CuFeCr4Se8 (F-43m) by r²SCAN linear response, Monte Carlo => TC from linear-response Jij 288 K
K₂Mg₂W₂O₉ (P321) by r²SCAN+rVV10 => magnetic moment per atom 0.0 Bohr magnetons per atom
Rb₂Zr(BO₃)₂ (R-3m) by r²SCAN+rVV10 => bulk modulus 79 GPa
K₂AuBi (P-3m1) by r²SCAN+rVV10 => atomic volume 39 Å^3/atom
K₂SiAs₂ (Ibam) by r2SCAN => magnetic moment per atom 0.0 Bohr magnetons per atom
C15 TmPt₂ by PBE (remark: 4f moments left out) => magnetic moment per atom 0.0 Bohr magnetons per atom
TaFe₃ (P4/mmm) by r2SCAN => maximum atomic magnetic moment μ_max 2.28 μB, magnetisation μ0M 1.13 T, abs((N_↑ − N_↓)/(N_↑ + N_↓)) at EF 81 %, min(E_non-FM) − EFM 29.9 meV per magnetic atom
Na₂CeI₆ (R-3) by r²SCAN+rVV10 => theoretical density 4.43 g cm⁻³, energy relative to competing phases 26 meV/atom, cohesive energy (E_coh) 3.07 eV per atom